Simulation summary

Calculations on HfSe₂/Mo₀.₅W₀.₅Se₂ bilayer with r²SCAN+rVV10 with HSE06 band edges yield an electron barrier from the lower sheet into the upper of -1.04 eV.
With r²SCAN+rVV10 with HSE06 band edges, we obtain for Ag(001) deposited on SrHfO₃(001) (orthorhombic perovskite type) an electron barrier of 2.39 eV.
With HSE06+SOC, we obtain for the junction between In₀.₁₂₅Al₀.₈₇₅N and AlN on a (101̄0) AlN substrate (remark: this method failed a lab check: barrier for holes) a hole barrier from the first layer into the second of 0.238 eV.
Calculations on P6/mmm TaB2(10-11) on Fddd RuAl2(111) with r²SCAN+rVV10 with HSE06 band edges (remark: this method failed a lab check: a barrier's change between two metals on one substrate) yield an electron barrier of 0.892 eV and a hole barrier of -0.298 eV.